Simulation summary

According to DD-PBE0, V_O defect in amorphous In-Ga oxide, In/Ga = 1/5 (mean of the values at the individual sites) (remark: a learned potential made the glass; not checked against measurements) has a lowest single-hop barrier (charge +2, the vacancy moves) of 0.72 eV.